Calculated properties

LDA predicts that Pd$_5$Pt$_3$ [I4/mmm] (remark: doubtful: it includes the strain energy of another functional's geometry) has a mixing energy relative to Pt and Pd in the Fm$\bar{3}$m structure of -30.55 meV per atom.